formula & space group & system & method & remark & result \\
\hline
quartz (SiO2) & P3_221 & Ag replacing Si, charge +1, spin 1, about C1 symmetry, nucleus: O with 2 Si at 1.60 to 1.62 Å, 5.35 Å from the atom with the most spin & hybrid DFT (HSE06) & a lower, rearranged state exists; may be spin-contaminated & ¹⁷O isotropic hyperfine coupling constant -0.85 MHz; axial component of the ¹⁷O hyperfine tensor, (A∥ − A_iso)/2 -5.41 MHz; ¹⁷O quadrupole coupling constant -5.13 MHz; η 0.53; net spin within the atom's Voronoi cell 0.057 electrons; atomic s spin population ρs (PAW sphere) 0.001 electrons \\
reaction Ru(EtCp)(dmpd)(g) + 15 O2(g) → Ru(s) + 14 CO2(g) + 8 H2(g) + 2 H2O(g) & - & dmpd: 2,4-dimethylpentadienyl & r2SCAN+rVV10//rev-vdW-DF2 & this method missed its lab check, putting depositions too far uphill & reaction energy without zero-point or thermal corrections -57.77 eV; free energy of reaction, ΔGr, at 200 °C and a partial pressure of 1 bar for each gas -63.23 eV; free energy of reaction, ΔGr, at 300 °C and a partial pressure of 1 bar for each gas -64.14 eV; free energy of reaction, ΔGr, at 400 °C and a partial pressure of 1 bar for each gas -65.09 eV \\
a-InGaZnO (In:Ga:Zn = 4:1:1) & - & In atom (bonded to 6 O; 3.75 Å from the defect) at interstitial H (charge -1; as H on metal; nearest metals In at 1.8 Å, In at 3.1 Å, In at 3.4 Å, In at 3.5 Å and In at 3.5 Å) & DFT (r2SCAN) & such values missed their lab check, which had only other elements; a learned potential made the glass; usually not the lowest form at this charge & C_Q(¹¹⁵In) -124 MHz; quadrupole asymmetry parameter η 0.68 \\
reaction Rh(hfac)(CO)2* → Rh(hfac)(CO)* + CO* on Rh(111) precovered with 0.6 hfac per nm² & - & 1.57 nm² cell, hfac: hexafluoroacetylacetonate & rev-vdW-DF2 & this method missed its lab check on clean surfaces' barriers & forward activation barrier from the adsorbed reactant 0.43 eV; saddle-point energy with respect to the gaseous reactant -2.81 eV; transition-state destabilisation relative to the clean surface, both energies referenced to the gas (positive = less stable) 0.17 eV \\
pristine GaN(10-10) & - & ordered monolayer of the phosphonic acid C4H11O3P (R-PO(OH)2 → RPO3H* + H*, R = butyl, H* on a surface anion), 3.04 molecules per nm², 1 per cell & optB88-vdW on rev-vdW-DF2 geometries & this kind of calculation missed its lab check; such changes were mostly too negative; protons moved, so the layer isn't quite the equation's product & work function change upon coating (vacuum level shift, no band bending) 0.46 eV \\
cubic TaC & Fm-3m & Bi diffusion by exchange with a vacancy, on Ta's site, paired with a vacancy of Ta & RPBE on r2SCAN geometries & not checked against measurements & vacancy–solute binding energy, positive for attraction 0.13 eV \\
rutile TiO2 & - & Co replacing Ti, net spin 4 μB at charge -1 and 3 μB at charge -2 & hybrid DFT (HSE06) & the spin is unsure; depends on the cell's size; the host also self-traps holes; such energies were too low in their lab check & vertical emission energy for radiative capture of a hole by the defect in charge state -2 0.51 eV; vertical photoionization energy for hole emission from charge state -1 2.12 eV \\
t-phase (P42/nmc) HfO2 with La and Y dopants on 3.12% and 3.12% of the cation sites and compensating vacancies on 1.56% of the O sublattice & - & stress-free, one quasi-random Hf30LaYO63 cell & hybrid DFT (HSE06) & not checked against measurements; the tetragonal cell is distorted, and is tetragonal only on average & shortest pseudocubic lattice parameter 5.102 Å; bpc (apc ≤ bpc ≤ cpc) 5.105 Å; length of the longest pseudocubic cell edge 5.186 Å \\
polar orthorhombic (Pca21) HfO2 with Sr on 6.25% of the cation sites and compensating vacancies on 3.12% of the O sites, with the dopants filling adjacent cation planes in turn, normal to the polar phase's c axis & - & stress-free, Hf30Sr2O62 cell, uniform polarization reversal with oxygen crossing the cation planes, through Pbcm & r2SCAN+rVV10 & not checked against measurements & ΔEsw (switching barrier) 156.7 meV per formula unit; E_reversed − E_initial (dopants fixed in place) -0.1 meV per formula unit; spontaneous polarization Ps (half the switched charge along c) 59.8 μC/cm2 \\
MoO2(acac)2* → MoO(acac)2* + O* on Mo(110), H precoverage 4.6 nm⁻² & - & 1.75 nm² cell, acac: acetylacetonate & harmonic transition-state theory on r2SCAN+rVV10//rev-vdW-DF2 & the same calculation in rev-vdW-DF2 missed its lab check on clean surfaces' barriers; may be too fast, as any rise to the separated fragments isn't counted & log10(reaction probability per collision from the gas) at 300 °C, site blocking by the layer ignored 0.0 \\
reaction SiH4* + F* → SiH3* + HF* on Si-terminated ZrSi2(021) (axes c < a < b) & - & - & harmonic transition-state theory on RPBE//rev-vdW-DF2 & only an estimate, as no saddle converged & log10 of the forward reaction rate per site in s⁻¹ at unit coverages and 200 °C 1.6; log10 of the forward reaction rate per site in s⁻¹ at unit coverages and 300 °C 3.5; log10 of the forward reaction rate per site in s⁻¹ at unit coverages and 400 °C 4.8; log10 of the backward rate constant in site⁻¹ s⁻¹ at 300 °C and unit coverages 6.1 \\
the transition state of the gas-phase protolysis SnCl2I2 + HI → SnClI3 + HCl & - & singlet path & ωB97X-D3(BJ) & - & unsigned imaginary frequency νi 641 cm^-1; Hirshfeld partial charge summed over the first reactant's atoms 0.00 e \\
ZnO & - & Sn–Ag defect pair (Sn_{Zn}–Ag_{Zn}), charge +2, spin 1/2, about C1 symmetry & DD-PBE0 on HSE06 geometries & - & total net spin on silver atoms 0.42 electrons; total net spin on oxygen atoms 0.55 electrons; total net spin on tin atoms 0.00 electrons; total net spin on zinc atoms 0.03 electrons \\
aqueous-phase Si–O bond cleavage by H2O in a Si(CH3)2(OH)-OH cluster model of low-k organosilicate glass & - & 3 further explicit waters, in pure water, associative path & ωB97M-V/SMD//B3LYP-D4 & this method missed its lab check & Gibbs free energy of activation ΔG‡ at 25 °C for the greatest climb from the reactants or any previously reached minimum 136.8 kJ mol⁻¹; log10 of the Eyring rate constant per bond (s⁻¹) in pure water at 25 °C -11.2 \\
InP & - & Sb replacing In, in its lowest form at each charge & hybrid DFT (HSE06) & - & Fermi level above EV at which the stable charge state changes between +2 and +1, for a hydrostatic volume change of -1.5% 0.873 eV; Fermi level above EV at which the stable charge state changes between +2 and +1, for a hydrostatic volume change of +1.5% 0.840 eV; defect level E(+2/+1) − Ev, (001) biaxial strain of -2% 0.796 eV; defect level E(+2/+1) − Ev, (001) biaxial strain of +2% 0.705 eV; Fermi level above EV at which the stable charge state changes between +2 and +1, at -1% strain under uniaxial stress along [110] 0.805 eV; Fermi level above EV at which the stable charge state changes between +2 and +1, at +1% strain under uniaxial stress along [110] 0.812 eV \\
a-InZnO (In:Zn = 1:5) & - & 12 In atoms, defect-free, quenched sample 6 & DFT (r2SCAN) & not checked against measurements; a learned potential made the glass & average initial-state In 1s binding energy shift of the 5 atoms coordinated by 5 O, relative to the average over all In atoms 0.10 eV; average initial-state In 1s binding energy shift of the 6 atoms coordinated by 6 O, relative to the average over all In atoms -0.14 eV \\